First-principles data

According to r2SCAN-L, a neutral Zn-on-Mg antisite (next to 7 Mg, 1 Y and 6 Zn) in Mg7YZn5 [Cm] (26-atom cell, from the pure elements) (remark: doubtful: it includes the strain energy of another functional's geometry) has a formation energy of 0.18 eV.
At the PBEsol level, neutral He in an interstitial position in AuAg [P-3m1] (36-atom cell, Au-rich) shows a formation energy of 3.20 eV.
According to HSE06, a neutral Bi vacancy in Ca4Bi2Sb [I-42d] (28-atom cell, from the pure elements) (remark: doubtful: it includes the strain energy of another functional's geometry) has a formation energy of 0.17 eV.
According to PET-MAD-S 1.6 (machine-learned potential), neutral antisite Ag on the In sublattice (next to 3 Ag, 3 Au, 3 In and 2 Ni) in NiAuAgIn2 [P3m1] (30-atom cell, from the pure elements) has a formation energy of 0.62 eV.
According to PBEsol, a neutral N self-interstitial in Zr4AsN2S [P-6m2] (32-atom cell, from the pure elements) has a formation energy of 2.14 eV.
According to HSE06, a neutral Ag vacancy in Mg4La2PtAg [Amm2] (32-atom cell, from the pure elements) (remark: doubtful: it includes the strain energy of another functional's geometry) has a formation energy of 1.03 eV.
According to PBEsol+D3, a neutral S self-interstitial in SrAg2SnS3Se [P1] (32-atom cell, from the pure elements) (remark: doubtful: it includes the strain energy of another functional's geometry) has a formation energy of 0.40 eV.
At the PET-OMat-S (machine-learned potential) level, a neutral As self-interstitial in ordered In0.125Ga0.875P0.875As0.125 [Cm] (32-atom cell, from the pure elements) shows a formation energy of 3.23 eV.
At the r2SCAN level, neutral antisite In on the As sublattice (site 4 of 4) in In7PAs4Sb2 [R3m] (42-atom cell, from the pure elements) shows a formation energy of 2.33 eV.
According to HSE06, a neutral F vacancy in Na3MoO3F3 [R3] (30-atom cell, from the pure elements) has a formation energy of 5.21 eV.
According to r2SCAN, a neutral K self-interstitial in ordered Rb0.8K0.2F [Immm] (30-atom cell, from the pure elements) has a formation energy of 3.12 eV.
According to PET-OMat-S (machine-learned potential), a neutral Sc vacancy (next to 5 Ag, 3 Ir and 6 Sc) in Sc4IrAg3 [R-3m] (32-atom cell, from the pure elements) has a formation energy of 2.06 eV.
According to PET-MAD-S 1.6 (machine-learned potential), neutral antisite Si on the Mg sublattice in MgRh2Si [Fm-3m] (32-atom cell, from the pure elements) has a formation energy of 0.23 eV.
At the PET-OMat-S (machine-learned potential) level, a neutral Al vacancy (site 2 of 3) in InAl3B2P6 [P1] (24-atom cell, from the pure elements) (remark: doubtful: the cell, or its vacuum, may be too small for this result) shows a formation energy of 2.57 eV.
At the PET-OMat-S (machine-learned potential) level, a neutral C vacancy (next to 2 Cr and 4 Ti) in Ti5CrC2N4 [P1] (24-atom cell, from the pure elements) shows a formation energy of 0.53 eV.
According to r2SCAN, a neutral Au vacancy (5-fold site) in Ba2Au3InGa4 [P-4m2] (30-atom cell, from the pure elements) has a formation energy of 1.94 eV.
At the r2SCAN+rVV10 level, a neutral Li interstitial in ZnCrPO5 [P-1] (32-atom cell, from the pure elements) (remark: doubtful: it includes the strain energy of another functional's geometry) shows a formation energy of -1.11 eV.
At the PBEsol level, a neutral Nb vacancy (site 3 of 7) in TaNb15 [Cmmm] (32-atom cell, Nb-rich) shows a formation energy of 3.01 eV.
According to PBEsol, neutral antisite Co on the Fe sublattice in FeCoPt2 [I4/mmm] (32-atom cell, from the pure elements) has a formation energy of 0.42 eV.
At the PBEsol level, a neutral O self-interstitial in ScTiO [P4/nmm] (24-atom cell, from the pure elements) shows a formation energy of -5.59 eV.
At the OFR2 level, a neutral O interstitial in Ti5Al2C2N [R-3m] (40-atom cell, from the pure elements) (remark: doubtful: it includes the strain energy of another functional's geometry) shows a formation energy of -3.73 eV.
According to r2SCAN+D3(BJ)-ATM, neutral antisite Mg on the Ca sublattice in Rb2CaMgSb2 [P-4m2] (24-atom cell, from the pure elements) has a formation energy of 0.85 eV.
At the MACE-MPA-0 (machine-learned potential) level, a neutral H interstitial in SrAgO2 [P4/mmm] (32-atom cell, from the pure elements) shows a formation energy of -0.90 eV.
According to r2SCAN+D4, a neutral Ag vacancy (next to 2 S) in ordered AgTe0.5S0.5 [Cmc2_1] (32-atom cell, from the pure elements) (remark: doubtful: it includes the strain energy of another functional's geometry) has a formation energy of 0.16 eV.